Zr5Ni2Pt in P-4m2
functional: HSE06 hybrid DFT
density of electronic states g(E) within roughly 0.2 eV on either side of the Fermi level: 0.527 states/eV per atom

Cr3Au in Pm-3n
functional: PET-OMat-S (machine-learned potential)
average volume per atom: 14 Å^3/atom

PbS (lead sulfide) in I4/mmm
functional: r2SCAN meta-GGA
ΔE_f: -0.7 eV per atom
experiment: PbS (Fm-3m): formation enthalpy -100.4 kJ/mol (298 K)

TiSn2S3Se3 in R3
functional: r2SCAN+D3(BJ)
remark: doubtful: the gap is so narrow that the bands may be inverted
harmonic average of the effective mass of holes over crystal directions: 0.461 m_e

TlInF2 in Amm2
functional: DFT (PBEsol)
ΔE_f: -1.6 eV per atom

VCo4Al3 in P4/mmm
functional: MACE-MPA-0 (machine-learned potential)
c44: 111.5 GPa
isotropic Poisson ratio (VRH): 0.329
longitudinal sound velocity v_l (polycrystalline): 6.431 km s⁻¹
aggregate shear-wave velocity V_S: 3.245 km s⁻¹
Debye temperature from elastic wave velocities: 477.7 K

HfZn3Ga3 in R-3m, ε_biax = -1% in the (0001) plane
functional: r2SCAN meta-GGA
average volume per atom: 17 Å^3/atom

C10H8 in P21/c, at 0.5 GPa
functional: DFT-LDA
remark: doubtful
harmonic average of the effective mass of holes over crystal directions: 2.559 m_e

La2NiCuSi4 in Amm2, ε_biax = -2.4% in the (001) plane
functional: DFT (PBEsol)
density of electronic states g(E) within roughly 0.2 eV on either side of the Fermi level: 0.293 states/eV per atom
elastic strain energy: 11.97 meV per atom
mean in-plane stress σ_∥ (positive = tensile): -4.536 GPa

W2Ru5Ni in Amm2, ε_biax = -1% in the (001) plane
functional: r2SCAN meta-GGA
unit-cell parameter a: 4.256 Å
b lattice parameter: 5.388 Å
unit cell dimension c: 9.428 Å
mass density: 14.31 g/cc
mean distance to the closest neighbouring atom: 2.630 Å
shortest Ni–neighbor distance in the first coordination shell: 2.609 Å

Ta7W in C2/m, +6.75% shear strain between [010] and [001]
functional: PET-OMat-S (machine-learned potential)
elastic strain energy: 11.99 meV per atom
τ_shear: 3.410 GPa

Sr2NiO4 in I4/mmm, FM state
functional: v2-sregTM
density of electronic states g(E) within roughly 0.4 eV on either side of the Fermi level: 0.870 states/eV per atom
spin polarization ratio near the Fermi energy: -12.83 %
maximum local spin moment: 0.303 Bohr magnetons

TaCo2 in Fd-3m, +1.5% biaxial strain in the (001) plane
functional: PET-OMat-S (machine-learned potential)
elastic strain energy: 6.148 meV per atom
mean in-plane stress σ_∥ (positive = tensile): 5.067 GPa

ZnGa2GeO6 in P-3m1
functional: rev-vdW-DF2
K_0: 82 GPa

Ag3AsO4 (silver arsenate) in P-43n, ε_biax = -3% in the (001) plane
functional: r2SCAN-L
density of electronic states g(E) within roughly 0.4 eV on either side of the Fermi level: 0.268 states/eV per atom

Mg4SiGeO8 in F-43m, ε_biax = -1.5% in the (001) plane
functional: HSE12s
calculated E_gap: 6.6 eV

CsRbAgAs in P2_1/m
functional: DFT (PBEsol)
remark: doubtful
effective mass of electrons: 0.35 m_e

Sn2Ge3O8 in C2/m
functional: DFT (PBEsol)
ΔE_f: -1.6 eV per atom

dolomite-type MgCdC2O6 in R-3, -1.5% uniaxial strain along [11-20]
functional: DFT (PBEsol)
remark: doubtful
harmonic average of the effective mass of holes over crystal directions: 2.591 m_e

SnSSe, 2D sheet
functional: DFT (PBEsol)
average in-plane Young's modulus Y_2D: 65.02 N/m

Hf4AlC3 in P6_3/mmc, keeping the Hf4InC3 lattice
functional: r2SCAN meta-GGA
optical reflectivity at a wavelength of 589 nm: 50.52 %
real refractive index (589 nm): 3.320
imaginary refractive index (589 nm): 2.860
real refractive index (193 nm): 1.919
imaginary refractive index (193 nm): 1.791

Ba2WInO6 in Fm-3m, on the lattice of Ba2WAlO6
functional: DFT-LDA
density of electronic states g(E) within roughly 0.2 eV on either side of the Fermi level: 0.683 states/eV per atom

Ba2MgWO6 (barium magnesium tungstate) in P4/mmm, P4/mmm ordering, 33% unlike pairs
functional: DFT (PBEsol)
energy difference ΔE with respect to the Fm-3m ordered configuration: 194.9 meV per atom

In3Al5N7P in P3m1
functional: DFT (PBEsol)
density of electronic states g(E) within roughly 0.4 eV on either side of the Fermi level: 0.144 states/eV per atom